DFT results

[HSE06] orthorhombic SrMgSn(001) slab (No. 62), 17.5 Å film (remark: doubtful: it includes the strain energy of another functional's geometry): γ_surf = 0.7 J/m^2
[HSE06] o-HfO2 (No. 29): calculated direct gap E_g,dir = 6.351 eV [experiment: HfO2 (phase not stated): smallest direct gap 5.9 eV]